Compound & Symmetry & System & Functional & Result \\
\hline
monoclinic Ga$_2$Al$_3$O$_8$ & C2/m & (111) facet, O-terminated, with O and Al beneath & r²SCAN & out-of-plane displacement of outer oxygen atoms (positive away from the slab centre) -0.09 Å \\
BaFe2P2 & I4/mmm & (101) surface, ending in P over Fe & r²SCAN & out-of-plane displacement of outer phosphorus atoms (positive away from the slab centre) -0.03 Å \\
orthorhombic Sr$_3$Ag$_4$Sb$_4$ & Immm & (001) facet, terminated by a half layer of SrSb$_2$, with Sr beneath & r²SCAN+rVV10 & out-of-plane displacement of outer strontium atoms (positive away from the slab centre) 0.04 Å; out-of-plane displacement of outer antimony atoms (positive away from the slab centre) -0.06 Å \\
tetragonal BaMn$_2$Ge$_2$ & I4/mmm & (001) facet, terminated by a half layer of Ba, with Ge beneath & r²SCAN & out-of-plane displacement of outer barium atoms (positive away from the slab centre) -0.18 Å \\